Simulation summary

1. CH3N(CH3)CH2CHNCH3 on Al-terminated NiAl(100): r²SCAN+rVV10//rev-vdW-DF2 (remark: the same calculation in rev-vdW-DF2 missed its lab check on binding energies) free energy of adsorption with harmonic vibrational contributions at 200 °C and 10 Pa -2.11 eV, free energy of adsorption with harmonic vibrational contributions at 300 °C and 10 Pa -1.77 eV, free energy of adsorption with harmonic vibrational contributions at 400 °C and 10 Pa -1.45 eV
2. AlH3 adsorbed on Al/Cu-terminated θ-CuAl2 (101) slab: r²SCAN+rVV10//rev-vdW-DF2 (remark: the same calculation in rev-vdW-DF2 missed its lab check on binding energies) free energy of adsorption with harmonic vibrational contributions at 200 °C and 10 Pa -0.59 eV, free energy of adsorption with harmonic vibrational contributions at 300 °C and 10 Pa -0.35 eV, free energy of adsorption with harmonic vibrational contributions at 400 °C and 10 Pa -0.10 eV
3. Al(CH3)F2 on Al-terminated Ni2Al3(10-11): optB88-vdW//rev-vdW-DF2 (remark: the same calculation in rev-vdW-DF2 missed its lab check on binding energies) free energy of adsorption with harmonic vibrational contributions at 200 °C and 10 Pa -1.10 eV, free energy of adsorption with harmonic vibrational contributions at 300 °C and 10 Pa -0.83 eV, free energy of adsorption with harmonic vibrational contributions at 400 °C and 10 Pa -0.57 eV
4. CH2NCCH on η2-CuAl(001), Al/Cu termination, axes chosen so that b < c < a: r²SCAN+rVV10//rev-vdW-DF2 (remark: the same calculation in rev-vdW-DF2 missed its lab check on binding energies) free energy of adsorption with harmonic vibrational contributions at 200 °C and 10 Pa -2.23 eV, free energy of adsorption with harmonic vibrational contributions at 300 °C and 10 Pa -1.94 eV, free energy of adsorption with harmonic vibrational contributions at 400 °C and 10 Pa -1.64 eV
5. HMe-amd adsorbed on Ni/Si-terminated NiSi(010) (axes b < a < c), HMe-amd: N,N'-dimethylacetamidine: optB88-vdW//rev-vdW-DF2 (remark: the same calculation in rev-vdW-DF2 missed its lab check on binding energies) free energy of adsorption with harmonic vibrational contributions at 200 °C and 10 Pa -0.77 eV, free energy of adsorption with harmonic vibrational contributions at 300 °C and 10 Pa -0.45 eV, free energy of adsorption with harmonic vibrational contributions at 400 °C and 10 Pa -0.13 eV
6. Ir(acac)3/Ir(100), acac: acetylacetonate: r²SCAN+rVV10//rev-vdW-DF2 (remark: the same calculation in rev-vdW-DF2 missed its lab check on binding energies) free energy of adsorption with harmonic vibrational contributions at 200 °C and 10 Pa -2.16 eV, free energy of adsorption with harmonic vibrational contributions at 300 °C and 10 Pa -1.78 eV, free energy of adsorption with harmonic vibrational contributions at 400 °C and 10 Pa -1.40 eV
7. CH3OH/MoSi2(110) (tetragonal phase, Mo/Si-terminated): r²SCAN+rVV10//rev-vdW-DF2 (remark: the same calculation in rev-vdW-DF2 missed its lab check on binding energies) free energy of adsorption with harmonic vibrational contributions at 200 °C and 10 Pa 0.24 eV, free energy of adsorption with harmonic vibrational contributions at 300 °C and 10 Pa 0.47 eV, free energy of adsorption with harmonic vibrational contributions at 400 °C and 10 Pa 0.71 eV
8. CH3CHNCH3 on Co/Si-terminated CoSi2(110): RPBE//rev-vdW-DF2 (remark: the same calculation in rev-vdW-DF2 missed its lab check on binding energies) free energy of adsorption with harmonic vibrational contributions at 200 °C and 10 Pa 0.77 eV, free energy of adsorption with harmonic vibrational contributions at 300 °C and 10 Pa 1.05 eV, free energy of adsorption with harmonic vibrational contributions at 400 °C and 10 Pa 1.32 eV
9. RuO2 on Al/Ru-terminated RuAl(110): rev-vdW-DF2 (remark: this method missed its lab check on binding energies) free energy of adsorption with harmonic vibrational contributions at 200 °C and 10 Pa -3.87 eV, free energy of adsorption with harmonic vibrational contributions at 300 °C and 10 Pa -3.58 eV, free energy of adsorption with harmonic vibrational contributions at 400 °C and 10 Pa -3.30 eV
10. Al(Me-amd)I2 adsorbed on Al/Ir-terminated IrAl(110), Me-amd: N,N'-dimethylacetamidinate: rev-vdW-DF2 (remark: this method missed its lab check on binding energies; an adsorbate has partly split; some starts fell apart, so it may be short-lived) free energy of adsorption with harmonic vibrational contributions at 400 °C and 10 Pa -0.20 eV
11. NH3 adsorbate on D0₂₃-type ZrAl3(110), Al termination: optB88-vdW//rev-vdW-DF2 (remark: the same calculation in rev-vdW-DF2 missed its lab check on binding energies) free energy of adsorption with harmonic vibrational contributions at 200 °C and 10 Pa 0.17 eV, free energy of adsorption with harmonic vibrational contributions at 300 °C and 10 Pa 0.38 eV, free energy of adsorption with harmonic vibrational contributions at 400 °C and 10 Pa 0.59 eV
12. HfI3 adsorbed on Hf/N-terminated HfN(100): rev-vdW-DF2 (remark: this method missed its lab check on binding energies) free energy of adsorption with harmonic vibrational contributions at 200 °C and 10 Pa -3.13 eV, free energy of adsorption with harmonic vibrational contributions at 300 °C and 10 Pa -2.84 eV, free energy of adsorption with harmonic vibrational contributions at 400 °C and 10 Pa -2.55 eV